Simulation summary

r2SCAN+rVV10 run on amorphous SiO2 with 1.4 free OH per nm², etch step (*O)3Si(OH) + HF(g) + NH3(g) → (*O)2SiF(OH) + *OH + NH3(g) (HF breaking the Si-O back bond, with NH3 as the proton's relay), at the Si that starts bonded to O at 1.62, O at 1.64, O at 1.64 and O at 1.66 Å, whose 1.66 Å bond breaks, 1.45 nm² cell (remark: this method missed its lab check on barriers; a higher saddle may lie on the way; one patch of a glass that a learned potential made; one site of one small amorphous model; the barrier may be largely the molecule's release from another site; the saddle may be that of another motion; the surface is metastable, as it has a lower form) finished: activation barrier (from the adsorbed state) = 1.11 eV, transition-state energy (relative to the separated reactants) = -1.06 eV, reverse barrier (from the adsorbed products) = 1.98 eV
HISS run on interstitial H in amorphous In-Sn oxide (In:Sn = 5:1), 155-atom sample no. 1 (remark: a learned potential made the glass; the activation energy is too high, to judge by measurements on In-Ga-Zn oxides) finished: long-range migration barrier from the deepest site (charge +1) = 1.67 eV
HSE06 on r2SCAN geometries run on Ga2O3 in the amorphous phase, O atom (bonded to 3 Ga; 3.88 Å from the defect) at an O vacancy (charge 0; the missing O was bonded to 3 Ga; nearest metals Ga at 1.4 Å, Ga at 1.6 Å, Ga at 2.3 Å, Ga at 3.1 Å and Ga at 3.6 Å) (remark: such values missed their lab check; a learned potential made the glass) finished: quadrupole coupling C_Q of ¹⁷O = 6.35 MHz
RPBE on r2SCAN+rVV10 geometries run on short-circuited TiN(111)/Al0.67Sc0.33N(0001)/TiN(111) capacitor with a wurtzite film and Ti-terminated electrodes, 8 cation planes thick, ordered alloy with zigzag chains of the rarer cation, rock-salt TiN strained to fit the film, single domain, with Ga in place of all the outermost cations at its top interface, polarized away from the top interface (remark: the same calculation in HSE06 missed its lab check; the electrode is strained by up to 5.6%; an interface reacted; carriers spilled into the film in r2SCAN+rVV10, so barriers and fields reflect a pinned band edge, not the interface) finished: electron barrier (interface that the polarization points away from) = -0.72 eV, electron barrier (interface that the polarization points toward) = 1.74 eV, hole barrier (interface that the polarization points away from) = 3.98 eV, hole barrier (interface that the polarization points toward) = 1.52 eV
r2SCAN on HSE06 geometries run on 4H-SiC [P63mc], F on C's site next to vanadium (V, which isn't a vacancy) on Si's site, 4H polytype, charge 0, spin 1, on the hexagonal site of Si and the quasi-cubic site of C, about Cs symmetry, nucleus: Si with 4 C at 1.85 to 1.91 Å, 3.07 Å from the atom with the most spin, mean of 2 alike finished: net spin on the atom (in its Voronoi cell) = 0.011 electrons
PBEsol on HSE06 geometries run on monoclinic ZrO2 [P21/c], strontium-carbon pair (Sr_Zr–C_O), charge -1, spin 1/2, on the O site with 3 Zr at a mean 2.09 Å, about C1 symmetry, nucleus: O with 1 C at 1.44 Å and 3 Zr at 2.22 to 2.25 Å, 1.44 Å from the atom with the most spin finished: isotropic ¹⁷O hyperfine coupling a = -4.26 MHz, axial ¹⁷O hyperfine coupling b (A∥ = a + 2b) = -12.3 MHz, quadrupole coupling eQVzz/h of ¹⁷O = -6.38 MHz, net spin on the atom (in its Voronoi cell) = 0.079 electrons
harmonic transition-state theory on optB88-vdW//rev-vdW-DF2 run on the reaction Cu(acac)2* → Cu(acac)* + acac* on Al-terminated θ-CuAl2(001) precovered with 2.7 C2H5 per nm², 1.83 nm² cell, acac: acetylacetonate (remark: the same calculation in rev-vdW-DF2 missed its lab check on clean surfaces' barriers; the surface itself rearranges; it may split as it lands; the saddle has no imaginary mode on a rigid slab; an earlier saddle may be higher; may be too fast, as any rise to the separated fragments isn't counted) finished: log10 of the forward rate constant in s⁻¹ (200 °C) = 6.9, log10 of the forward rate constant in s⁻¹ (300 °C) = 7.9, log10 of the forward rate constant in s⁻¹ (400 °C) = 8.6
r2SCAN on HSE06 geometries run on monoclinic HfO2 [P21/c], La on Hf's site next to W on Hf's site, charge 0, spin 1/2, about C1 symmetry, nucleus: W with 7 O at 1.92 to 2.23 Å, part of the defect and with the most spin finished: net spin on the atom (in its Voronoi cell) = 0.722 electrons
DFT (PBEsol) run on GaSb [F-43m], in tension along [111], other stresses relaxed finished: true tensile stress (at 1% tensile strain) = 0.94 GPa, true tensile stress (at 2.5% tensile strain) = 2.32 GPa, true tensile stress (at 5% tensile strain) = 4.42 GPa, true tensile stress (at 7.5% tensile strain) = 6.24 GPa, true tensile stress (at 10% tensile strain) = 7.79 GPa, true tensile stress (at 12.5% tensile strain) = 8.93 GPa
r2SCAN meta-GGA run on tantalum substituted for aluminum at the coincidence-site-lattice (CSL) interface of NiAl(110) and Ru(0001), most stable site, one solute atom per 0.93 nm², matched at 8:15 surface cells, rotated by 30°, Ru strained by -0.2% and -2.2% (remark: an idealized interface, with no sites tried inside the Ru) finished: shortest Ta-Ru distance from the solute = 2.40 Å, shortest Ta-Ni distance from the solute = 2.51 Å, shortest Ta-Al distance from the solute = 2.83 Å, Bader charge of the Ta solute = 1.23 e, Voronoi volume of the Ta solute = 13.2 Å³
rev-vdW-DF2 run on H2O* → OH* + H* on Ir(111) already carrying 2.9 × 10¹⁴ PF3/cm², 1.03 nm² cell (remark: not checked against measurements) finished: reaction energy (each species adsorbed separately) = 0.28 eV
PBE0-D3(BJ)/SMD//B3LYP-D4 run on aqueous oxidation of the Si-C bond in Si(OH)F2-CH2SiH3, a cluster model of SiC or SiCO, by H2O2 with F⁻, 3 further explicit waters, etchant at 1 mol/L, its parts already together, an alternative to the lowest path found, multistep oxidation (remark: this method missed its lab check) finished: Gibbs energy barrier at 25 °C (largest rise from the reactants or any minimum reached first) = 105.6 kJ/mol